Simulation summary

Q: What does r²SCAN give for MnVC [No. 18]?
A: The crystallographic density D_x is 6.27 g/cc, the decomposition energy ΔE_d (compound minus competing phases) is 139 meV atom⁻¹, the energy of cohesion is 5.46 eV atom⁻¹ and the electronic DOS g(E_F) is 0.62 per eV per atom.

Task: estimate the r²SCAN result for YSi5 [P-4m2].
Answer: crystallographic density D_x 3.23 g/cc, decomposition energy ΔE_d (compound minus competing phases) 228 meV atom⁻¹, energy of cohesion 4.67 eV atom⁻¹ and electronic DOS g(E_F) 0.45 per eV per atom

Q: What does r2SCAN+rVV10 give for Al2SrF8 [No. 65]?
A: The crystallographic density D_x is 3.21 g/cc, the decomposition energy ΔE_d (compound minus competing phases) is 54 meV atom⁻¹ and the energy of cohesion is 5.48 eV atom⁻¹.

Task: estimate the r²SCAN result for LaFe4Si2 [I4/mmm].
Answer: crystallographic density D_x 6.82 g/cc, decomposition energy ΔE_d (compound minus competing phases) 224 meV atom⁻¹, energy of cohesion 4.73 eV atom⁻¹ and electronic DOS g(E_F) 0.37 per eV per atom

Task: estimate the r²SCAN result for GaVSi2 [No. 136].
Answer: crystallographic density D_x 4.50 g/cc, decomposition energy ΔE_d (compound minus competing phases) 369 meV atom⁻¹, energy of cohesion 4.19 eV atom⁻¹ and electronic DOS g(E_F) 0.38 per eV per atom

Task: estimate the r2SCAN+rVV10 result for ZrRuF8 [Cccm].
Answer: crystallographic density D_x 4.10 g/cc, decomposition energy ΔE_d (compound minus competing phases) 37 meV atom⁻¹ and energy of cohesion 4.96 eV atom⁻¹

Q: What does r²SCAN give for SrAl2SiO3N2 [P212121]?
A: The crystallographic density D_x is 3.63 g/cc, the decomposition energy ΔE_d (compound minus competing phases) is 3 meV atom⁻¹ and the energy of cohesion is 6.08 eV atom⁻¹.
When SrAl2SiO3N2 (P212121) is measured, the density is 3.701 g/cm³ (orthorhombic, calculated from lattice parameters).

Task: estimate the r2SCAN+rVV10 result for AuP [No. 14].
Answer: crystallographic density D_x 8.33 g/cc and energy of cohesion 3.78 eV atom⁻¹

Q: What does r²SCAN give for Bi5MnLaCa3 [No. 99]?
A: The crystallographic density D_x is 7.28 g/cc, the decomposition energy ΔE_d (compound minus competing phases) is 182 meV atom⁻¹, the energy of cohesion is 3.15 eV atom⁻¹ and the electronic DOS g(E_F) is 0.40 per eV per atom.

Task: estimate the r²SCAN result for InCu3O3 [No. 13].
Answer: crystallographic density D_x 6.61 g/cc, decomposition energy ΔE_d (compound minus competing phases) 75 meV atom⁻¹, energy of cohesion 4.15 eV atom⁻¹ and electronic DOS g(E_F) 0.05 per eV per atom

Task: estimate the r2SCAN+U result for CoIrO3 [R3c].
Answer: crystallographic density D_x 9.45 g/cc, decomposition energy ΔE_d (compound minus competing phases) 123 meV atom⁻¹ and electronic DOS g(E_F) 0.25 per eV per atom

Task: estimate the r²SCAN result for Ag3V4O12 [C2].
Answer: crystallographic density D_x 4.34 g/cc, decomposition energy ΔE_d (compound minus competing phases) 29 meV atom⁻¹, energy of cohesion 5.13 eV atom⁻¹ and electronic DOS g(E_F) 0.30 per eV per atom

Q: What does r²SCAN give for HfPd2O6 [No. 164]?
A: The crystallographic density D_x is 7.32 g/cc, the decomposition energy ΔE_d (compound minus competing phases) is 130 meV atom⁻¹ and the energy of cohesion is 4.95 eV atom⁻¹.

Q: What does r2SCAN+rVV10 give for Nb2SeO6 [P1]?
A: The crystallographic density D_x is 4.87 g/cc, the decomposition energy ΔE_d (compound minus competing phases) is 31 meV atom⁻¹ and the energy of cohesion is 6.08 eV atom⁻¹.

Q: What does r2SCAN+rVV10 give for WRuCoTe6 [No. 2]?
A: The crystallographic density D_x is 8.90 g/cc, the decomposition energy ΔE_d (compound minus competing phases) is 72 meV atom⁻¹, the energy of cohesion is 4.07 eV atom⁻¹ and the electronic DOS g(E_F) is 0.19 per eV per atom.

Q: What does r2SCAN+U give for NiO [Fm-3m]?
A: The crystallographic density D_x is 6.78 g/cc and the decomposition energy ΔE_d (compound minus competing phases) is -93 meV atom⁻¹.
In the lab, NiO (Fm-3m) shows a density of 6.67 g/cm³ (bunsenite).